Crystal & Symmetry & Method & Magnetic moment [μB per atom] \\
\hline
Ta$_{4}$Si & #69 & r²SCAN & 0.0 \\
Sr$_{3}$PtN$_{2}$S$_{2}$ & #6 & r²SCAN & 0.0 \\
CoNi$_{3}$Ge$_{2}$ & #164 & r²SCAN & 0.0 \\
K$_{2}$VMnH$_{6}$ & #225 & r²SCAN & 0.8 \\
CaCu3MnTc3O12 & R-3 & r²SCAN+U+rVV10 & 0.1 \\
B1 barium telluride & - & r²SCAN+rVV10 & 0.0 \\
Si2S5 & P2/c & r²SCAN+rVV10 & 0.0 \\
YRu$_{3}$P$_{4}$ & #63 & r²SCAN+rVV10 & 0.0 \\